With r2SCAN+rVV10, we obtain for a free-standing (110) film of 12 cation layers cut from tetragonal (P42/nmc) HfO2 (indexed on a 3.6 × 3.6 × 5.2 Å cell, bare) (remark: not checked against measurements; it may have no barrier to the lower form; only metastable) a surface stress along the 5.04 Å cell edge (tensile positive) of 2.57 N/m, a τ⊥ (surface stress normal to the 5.04 Å cell edge, tension positive) of 8.62 N/m and a magnitude of the surface stress fxy (x along the 5.04 Å cell edge) of 0.04 N/m.